We ran optB88-vdW on a Sc substitutional on Y (Sc_Y) in wakefieldite (VYO4) (1 in 6) (remark: doubtful: it includes the strain energy of another functional's geometry) and found that its substitution energy is 1.24 eV.

When the neutral Ag self-interstitial (Ag_i) in FeAgCs2Cl6 (Fm-3m, cubic) (40-atom cell, from the pure elements) is calculated with MACE-MPA-0 (machine-learned potential) (remark: not the ground state), the formation energy is 0.96 eV.

When a (100)-oriented AlLa3O surface (Cmcm, orthorhombic) (3.8 Å film) is calculated with r²SCAN, the work function is 2.26 eV.

We ran r2SCAN+SOC on the neutral N vacancy (Vac_N) (next to 4 Hf, 1 Nb and 1 V) in VNbHf2N4 (Cm, monoclinic) (32-atom cell, from the pure elements) (remark: doubtful: it includes the strain energy of another functional's geometry) and found that its formation energy is 3.45 eV.

When the neutral Zn vacancy (VZn) (next to 8 Ag and 6 Zn) in Zn4Ag3Rh (P4/mmm, tetragonal) (32-atom cell, from the pure elements) is calculated with PBEsol, the formation energy is 0.72 eV.

When a Be substitutional on Ga (BeGa) (next to 1 As, 2 P and 1 Sb) in Ga3PAsSb (Pmn21, orthorhombic) (1 in 12) is calculated with r²SCAN, the lattice constant a is 3.967 Å, the lattice constant b is 12.16 Å, the lattice constant c is 5.746 Å, the mean distance from the doped site to its 4 nearest neighbours is 2.317 Å and the change in volume per atom is -2.538 %.

When chalcopyrite-type CuPN2 is calculated with LDA, the calculated widest gap near the Fermi level is 1.839 eV and the calculated gap between filled and empty levels is 1.839 eV.

We ran HSE06 on the neutral Si vacancy (VSi) (site 5 of 5) in Si5C (P2/m, monoclinic) (48-atom cell) and found that its density of states within about 0.4 eV of the Fermi level is 0.069 states/eV per atom.

When Ruddlesden-Popper Mn2Sr3O7 is calculated with BEEF-vdW (remark: not the ground state), the largest spin moment on one atom is 2.628 μB.

When ordered CdS0.2Te0.8 (I-4m2, tetragonal) is calculated with r²SCAN, the formation energy is -0.60 eV/atom.

When a (110)-oriented ScBaTe3 surface (C2/m, monoclinic) (11.0 Å film) is calculated with PBEsol, the calculated band gap is 1.22 eV.

When Sn3Sr9O2 (P-3m1, trigonal) is calculated with r²SCAN, the formation energy is -1.33 eV/atom.